r²SCAN predicts that a neutral interstitial nitrogen atom in K2 O6 Ta1 Zr1 [Fm-3m] (30-atom cell) has a density of states N(E) averaged over approximately E_F ± 0.4 eV of 0.086 states/eV per atom.
HSE predicts that L12 TiRh3 has a density of states N(E) averaged over approximately E_F ± 0.4 eV of 0.590 states/eV per atom.
BEEF-vdW gives LiAg3Ru2O6 [C2/m] a density of states N(E) averaged over approximately E_F ± 0.4 eV of 0.359 states/eV per atom, a spin polarization near the Fermi level of -70.41 % and a largest single-site spin moment (m_max) of 1.471 μ_B.
r²SCAN gives a neutral aluminum antisite on the titanium site (6-fold site) in Al2 C3 Ta2 Ti3 [R-3m] (40-atom cell) a density of states N(E) averaged over approximately E_F ± 0.4 eV of 0.287 states/eV per atom.
r²SCAN gives a neutral ruthenium antisite on the tungsten site (site 1 of 3) in ordered W0.75Mo0.25Ru3 [Pmm2] (32-atom cell) a density of states N(E) averaged over approximately E_F ± 0.4 eV of 0.889 states/eV per atom.
r2SCAN+D3(BJ)-ATM+SOC gives a neutral yttrium monovacancy (13-fold site) in Te1 Y8 [P-62m] (27-atom cell) a density of states N(E) averaged over approximately E_F ± 0.4 eV of 1.180 states/eV per atom.
r2SCAN+rVV10 predicts that a neutral nitrogen monovacancy in C1 Co1 N2 [P63/mmc] (32-atom cell) has a density of states N(E) averaged over approximately E_F ± 0.4 eV of 0.327 states/eV per atom, a spin polarization near the Fermi level of 6.77 %, a net magnetic moment of the simulation cell (spin only) of 19.03 μ_B and a largest single-site spin moment (m_max) of 2.472 μ_B.
r2SCAN+SOC gives a neutral Si vacancy (site 2 of 6) in Sn2Si3 [Cm] (30-atom cell) (remark: doubtful: a label or description may not fit the structure that was computed) a density of states N(E) averaged over approximately E_F ± 0.4 eV of 0.161 states/eV per atom.
HSE gives Rh4 Sb1 Sn3 Sr2 [C222] a density of states N(E) averaged over approximately E_F ± 0.4 eV of 0.415 states/eV per atom.
GGA-PBEsol gives CaF2-type NiSi2 a density of states N(E) averaged over approximately E_F ± 0.4 eV of 0.328 states/eV per atom.
optB88-vdW gives a lutetium dopant on a niobium site (6-fold site) in B2 Nb3 [P4/mbm] (8.33% Lu) a density of states N(E) averaged over approximately E_F ± 0.4 eV of 0.397 states/eV per atom.
HSE predicts that a neutral rhodium monovacancy in Hf1 Rh1 Sc1 Zn1 [F-43m] (32-atom cell) has a density of states N(E) averaged over approximately E_F ± 0.4 eV of 0.473 states/eV per atom.